SevenNet-l3i5 (machine-learned potential) run on ZnCdSn₂O₆ (Cm, monoclinic) finished: lowest optical phonon at the zone centre (negative if imaginary) = 65.41 cm⁻¹
GGA-PBE run on AgCdN (P6₃/mmc, hexagonal) finished: volume = 16.6 Å³ per atom
HSEsol run on Bi3SbTe6 (Pm) finished: computed band gap = 0.48 eV
PET-MAD-S 1.6+D3(BJ) (machine-learned potential) run on CaSn₃O₄, atomically thin sheet, ε_biax = +3% in plane finished: energy relative to the unstrained cell = 12.27 meV/atom, mean in-plane stress, positive in tension = 1.656 N/m
GGA-PBE run on Sr₂BiNbO₆ (P4/mmm, tetragonal), P = 20 GPa finished: volume = 13.7 Å³ per atom
MACE-MPA-0 (machine-learned potential) run on YLuZr₂O₇ (Imma, orthorhombic) finished: shear modulus (Hill average) = 87.47 GPa, Young's modulus (Hill average) = 223.3 GPa
r²SCAN run on Au₂BiScO₄ (P3̄m1, trigonal), biaxially strained by -0.75% in the (0001) plane finished: energy relative to the unstrained cell = 0.895 meV/atom, mean in-plane stress, positive in tension = -0.999 GPa
r²SCAN+SOC run on TaInS₂ (P6̄m2, hexagonal), +1.5% strain along [11̄00], no Poisson relaxation finished: density of states within about 0.2 eV of the Fermi level = 0.308 states/eV per atom, mean Fermi velocity = 5.350 10⁵ m/s